Simulation summary

At the GGA-PBEsol level, LaRu2As2 (I4/mmm) (on the lattice of LaRu2Si2) shows a near-Fermi-level density of states (DOS, window half-width ≈ 0.2 eV) of 0.456 states/eV per atom. According to PBE+D3(BJ), KInSn (No. 216) (remark: doubtful) has a near-Fermi-level density of states (DOS, window half-width ≈ 0.2 eV) of 0.064 states/eV per atom. According to r²SCAN, VFe5Sn2Ge2 (No. 8) (remark: doubtful) has a near-Fermi-level density of states (DOS, window half-width ≈ 0.2 eV) of 0.602 states/eV per atom, a spin polarisation in the vicinity of the Fermi level of -19.13 % and a largest single-site spin moment (m_max) of 2.578 μ_B. According to GGA-PBEsol, ZrTiN2 (P4/mmm) (-1.5% uniaxial strain along [001]) has a near-Fermi-level density of states (DOS, window half-width ≈ 0.2 eV) of 0.392 states/eV per atom, a mean carrier speed at the Fermi energy of 7.749 10⁵ m/s, an energy relative to the unstrained structure of 4.907 meV atom⁻¹ and a stress along the uniaxial loading direction (positive for tension) of -9.560 GPa. At the GGA-PBEsol level, TaMoN (No. 129) shows a near-Fermi-level density of states (DOS, window half-width ≈ 0.2 eV) of 0.251 states/eV per atom, a direction-averaged ωp of 5.658 eV, a Drude plasma frequency for light polarized in the basal plane of 6.737 eV, a ħω_p,c of 2.293 eV, a ⟨ρλ⟩ (orientational average) of 12.79 10⁻¹⁶ Ω m² and a resistivity–mean free path product in the basal plane of 9.084 10⁻¹⁶ Ω m². At the GGA-PBEsol level, MnCoNi (P3m1) (-3% biaxial strain in the (0001) plane) shows a near-Fermi-level density of states (DOS, window half-width ≈ 0.2 eV) of 1.611 states/eV per atom, a mean carrier speed at the Fermi energy of 2.642 10⁵ m/s, a spin polarisation in the vicinity of the Fermi level of 0.86 %, a largest single-site spin moment (m_max) of 0.276 μ_B, an energy relative to the unstrained structure of 36.34 meV atom⁻¹ and an average in-plane stress (tensile positive) of -20.85 GPa. According to PBE+D3(BJ), SnPtSe4 (P-3m1) (remark: doubtful: it relaxed to a cell whose proportions differ from the given one's by over 8%) has a near-Fermi-level density of states (DOS, window half-width ≈ 0.2 eV) of 0.177 states/eV per atom, a direction-averaged ωp of 1.622 eV, a Drude plasma frequency for light polarized in the basal plane of 1.571 eV, a ħω_p,c of 1.720 eV, a ⟨ρλ⟩ (orientational average) of 84.01 10⁻¹⁶ Ω m² and a resistivity–mean free path product in the basal plane of 91.86 10⁻¹⁶ Ω m². At the revPBE level, cubic Laves phase NaPt2 (under 2.5 GPa pressure) shows a near-Fermi-level density of states (DOS, window half-width ≈ 0.2 eV) of 0.370 states/eV per atom. According to PBE+D3(BJ), GaTaSe4 (P2/m) (+1.5% uniaxial strain along [001]) has a near-Fermi-level density of states (DOS, window half-width ≈ 0.2 eV) of 0.302 states/eV per atom, an energy relative to the unstrained structure of 1.229 meV atom⁻¹ and a stress along the uniaxial loading direction (positive for tension) of 1.222 GPa. At the GGA-PBE level, FePtPdNi (No. 47) (+2% axial strain along [001] at fixed cross-section) shows a near-Fermi-level density of states (DOS, window half-width ≈ 0.2 eV) of 0.837 states/eV per atom, a mean carrier speed at the Fermi energy of 3.033 10⁵ m/s, a spin polarisation in the vicinity of the Fermi level of -58.51 %, a largest single-site spin moment (m_max) of 3.173 μ_B, an energy relative to the unstrained structure of 4.369 meV atom⁻¹ and a stress along the uniaxial loading direction (positive for tension) of 5.171 GPa. According to LDA+U, SnZnPF (No. 123) has a near-Fermi-level density of states (DOS, window half-width ≈ 0.2 eV) of 0.366 states/eV per atom. According to GGA-PBE, WReO6 (No. 123) ((001) biaxial strain, ε = +1.5%) has a near-Fermi-level density of states (DOS, window half-width ≈ 0.2 eV) of 0.178 states/eV per atom, an energy relative to the unstrained structure of 11.58 meV atom⁻¹ and an average in-plane stress (tensile positive) of 8.909 GPa. At the rev-vdW-DF2 level, NbSnS4 (P-6m2) shows a near-Fermi-level density of states (DOS, window half-width ≈ 0.2 eV) of 0.655 states/eV per atom. At the DFT-LDA level, Mo4IrPt2Ag (Pmm2) (+0.75% biaxial strain in the (001) plane) shows a near-Fermi-level density of states (DOS, window half-width ≈ 0.2 eV) of 0.707 states/eV per atom, an energy relative to the unstrained structure of 3.229 meV atom⁻¹ and an average in-plane stress (tensile positive) of 4.381 GPa. According to SCAN, Ga4SbN3 (No. 215) has a near-Fermi-level density of states (DOS, window half-width ≈ 0.2 eV) of 0.205 states/eV per atom. According to GGA-PBEsol, La2ZnVO6 (No. 123) (in the Nd2ZnVO6 lattice) (remark: doubtful) has a near-Fermi-level density of states (DOS, window half-width ≈ 0.2 eV) of 0.303 states/eV per atom. At the RPBE+SOC level, Mg3GaC (No. 221) shows a near-Fermi-level density of states (DOS, window half-width ≈ 0.2 eV) of 0.333 states/eV per atom. According to r²SCAN, rock-salt HfN (under 10 GPa pressure) has a near-Fermi-level density of states (DOS, window half-width ≈ 0.2 eV) of 0.289 states/eV per atom and a mean carrier speed at the Fermi energy of 11.32 10⁵ m/s. According to r²SCAN, WTiO4 (No. 65) ((010) biaxial strain, ε = +1%) has a near-Fermi-level density of states (DOS, window half-width ≈ 0.2 eV) of 0.619 states/eV per atom and an average in-plane stress (tensile positive) of 6.146 GPa. According to GGA-PBEsol, PdAuSn8 (No. 21) (remark: doubtful) has a near-Fermi-level density of states (DOS, window half-width ≈ 0.2 eV) of 0.442 states/eV per atom. At the GGA-PBEsol level, L11 PtCu (No. 166) ((0001) biaxial strain, ε = +1%) (remark: doubtful) shows a near-Fermi-level density of states (DOS, window half-width ≈ 0.2 eV) of 0.443 states/eV per atom. At the r²SCAN level, HfNi2Si2 (No. 139) (+2% equibiaxial strain in (001), other strain components zero) shows a near-Fermi-level density of states (DOS, window half-width ≈ 0.2 eV) of 0.480 states/eV per atom, an energy relative to the unstrained structure of 12.36 meV atom⁻¹ and an average in-plane stress (tensile positive) of 7.158 GPa. At the rev-vdW-DF2 level, SnWS2Se2 (No. 187) shows a near-Fermi-level density of states (DOS, window half-width ≈ 0.2 eV) of 0.338 states/eV per atom. According to GGA-PBEsol, Ba2FeTeO6 (No. 225) (remark: doubtful) has a near-Fermi-level density of states (DOS, window half-width ≈ 0.2 eV) of 0.159 states/eV per atom and a spin polarisation in the vicinity of the Fermi level of -81.25 %.